{"formula": "Cu2O(100) model of the Cu native oxide, with 5.6 bridging OH sites per nm²", "case": "reaction Hf(MeCp)2Me(OMe) → Hf(MeCp)2(OMe)* + Me* (Hf(MeCp)2Me(OMe) = methoxo(methyl)bis(methylcyclopentadienyl)hafnium), 1.43 nm² slab cell, gas phase at 10 Pa", "xc": "transition-state theory on optB88-vdW//r2SCAN+rVV10", "remark": "r2SCAN+rVV10 missed its lab check on sticking probabilities; the product can fall back, so it assumes a further step that takes 1 s; with estimated vibrations", "log10 of the net rate per site in s⁻¹, ignoring competing reactions (150 °C)": -4.7, "log10 of the net rate per site in s⁻¹, ignoring competing reactions (250 °C)": -4.7, "log10 of the net rate per site in s⁻¹, ignoring competing reactions (350 °C)": -5.4, "log10 of the net rate per site in s⁻¹, ignoring competing reactions (450 °C)": -7.0}
{"formula": "methylated amorphous SiO2 (a model of SiOCH), with 2.8 Si-CH3 and 1.4 OH per nm²", "case": "reaction Ru(dmbd)(CO)3 → Ru(dmbd)(CO)2* + CO (Ru(dmbd)(CO)3 = tricarbonyl(2,3-dimethylbutadiene)ruthenium) at a full inhibitor layer of bis(dimethylamino)dimethylsilane (bound by SiMe2(NMe2)2 + H* → SiC4H12N* + C2H7N; 0.7 per nm²), 1.45 nm² cell, gas at 10 Pa", "xc": "transition-state theory on optB88-vdW//r2SCAN+rVV10", "remark": "not checked against measurements; a spectator ligand has slipped on or left its metal; from a constrained structure, not a true saddle; one patch of a glass that a learned potential made; the constraint may raise the top; the slab may have a lower form; the true top may be higher; with estimated vibrations", "log10 of the net rate per site in s⁻¹, ignoring competing reactions (150 °C)": -26.5, "log10 of the net rate per site in s⁻¹, ignoring competing reactions (250 °C)": -21.8, "log10 of the net rate per site in s⁻¹, ignoring competing reactions (350 °C)": -18.5}
{"formula": "clean W(110) surface", "case": "reaction Mo(CO)6 → Mo(CO)5* + CO* at a full inhibitor layer of ethanethiol (bound by EtSH → C2H5S* + ½ H2; 6.1 per nm²), less one molecule per cell,, 1.48 nm² slab cell, gas phase at 10 Pa", "xc": "transition-state theory on rev-vdW-DF2//r2SCAN+rVV10", "remark": "not checked against measurements; from a constrained structure, not a true saddle; other bonds change too; the inhibitors move aside, over an unknown barrier; the top may be a constrained point on the way into the layer; with estimated vibrations", "log10 of the net rate per site in s⁻¹, ignoring competing reactions (150 °C)": -2.2, "log10 of the net rate per site in s⁻¹, ignoring competing reactions (250 °C)": -1.9, "log10 of the net rate per site in s⁻¹, ignoring competing reactions (350 °C)": -1.8}
{"formula": "clean Mo(110) surface", "case": "reaction Ru(tmm)(CO)3 → Ru(tmm)(CO)2* + CO* (Ru(tmm)(CO)3 = tricarbonyl(trimethylenemethane)ruthenium) at a full inhibitor layer of bis(dimethylamino)dimethylsilane (bound by SiMe2(NMe2)2 → SiC6H17N2* + ½ H2; 2.0 per nm²), 1.54 nm² slab cell, gas phase at 10 Pa", "xc": "transition-state theory on rev-vdW-DF2//r2SCAN+rVV10", "remark": "not checked against measurements; from a constrained structure, not a true saddle; the inhibitors move aside, over an unknown barrier; the rate leaves out the wait in a deeper state, so may be far too fast; the top may be a constrained point on the way into the layer; with estimated vibrations", "log10 of the net rate per site in s⁻¹, ignoring competing reactions (150 °C)": 0.4, "log10 of the net rate per site in s⁻¹, ignoring competing reactions (250 °C)": -0.2, "log10 of the net rate per site in s⁻¹, ignoring competing reactions (350 °C)": -0.6}